DFT results

When Au₃Ag [P6̄m2] is calculated with DFT-HSE06, the calculated electronic band gap is 0.0 eV.
When Cs2TlCl5 [I4mm] is calculated with DD-r²SCANH, the calculated electronic band gap is 5.2 eV.
We ran GW (G0W0@HSE06) on ScInF₆ [Fm3̄m] and found that its calculated electronic band gap is 10.6 eV.
We ran DFT-HSE06 on LaCuO3 [R-3c] (-1.5% biaxial strain in the (10-10) plane, other dimensions held) and found that its calculated electronic band gap is 0.0 eV.
When ZrOTe [P4/nmm] is calculated with v2-sregTM, the calculated electronic band gap is 0.7 eV.
We ran DFT-r2SCAN on TiCoSi [P4/nmm] and found that its calculated electronic band gap is 0.0 eV.
When CsRbLa₂O₄ [P6̄m2] is calculated with DD-RSH-CAM, the calculated electronic band gap is 5.7 eV.
When cubic perovskite BaSnO₃ is calculated with MS2, the calculated electronic band gap is 1.3 eV. As measured, it has a band gap of 3.0 eV (perovskite, approximate).